DFT results

| formula | space group | case | method | result | experiment |
|---|---|---|---|---|---|
| Hf3Sn3N8 | R-3m | (11-20)-plane biaxial strain: -2% | GGA-PBE | E(ε) − E(0) 12.76 meV per atom; avg. in-plane stress (+ = tension) -7.660 GPa | - |
| ZnSiP2 | R3m | - | rev-vdW-DF2 | calculated VBM–CBM gap 0.00 eV | ZnSiP2 (chalcopyrite, I-42d): band gap 2.07 eV (pseudodirect) |